DFT results

1. C$_{24}$H$_{20}$N$_2$O$_6$ (P$\bar{1}$): r2SCAN+rVV10 m$_e$* at 20° from the (100) plane normal 8.7 m₀, electron effective mass m$_e$* at 19° to [101] 26 m₀
2. Cu$_8$AlSi$_2$ (Immm): DFT (r2SCAN) interband ε$_2$ at 3 eV 11, interband ε$_2$ at 5 eV 7.1